Calculated properties

Crystal; Symmetry; Method; μ_p from AMSET at room temperature and 10¹⁹ holes/cm³ [cm2/V·s]
monoclinic Ca4SbBr5; #12; AMSET (r²SCAN's bands fitted to HSE06's, with spin-orbit coupling); 14